Simulation summary

HSE06 on r2SCAN+rVV10 geometries predicts that antipolar ZrO2 (Pbca) with Al at 12.5% of cation sites and 3.12% of O sites left vacant for charge compensation, dopants filling neighbouring cation planes sequentially, planes normal to c of the polar phase (supercell of Zr28Al4O62, σij = 0 for all components) (remark: not checked against measurements; the polar phase is strongly distorted) has a relative energy (polar Pca2_1 phase = 0) of 35.8 meV per formula unit.
transition-state theory with Eckart tunneling on ωB97M-V//ωB97X-D3(BJ) predicts that the gas-phase oxidative addition RhH(CO)3 + CH3OH → RhH2(CH3O)(CO)3 (remark: this method missed its lab check on rates; may be far slower at low pressure) has a high-pressure-limit log₁₀(reaction efficiency per collision) at 100 °C of -26.1, a high-pressure-limit log₁₀(reaction efficiency per collision) at 200 °C of -21.8, a high-pressure-limit log₁₀(reaction efficiency per collision) at 300 °C of -18.9 and a high-pressure-limit log₁₀(reaction efficiency per collision) at 400 °C of -16.8.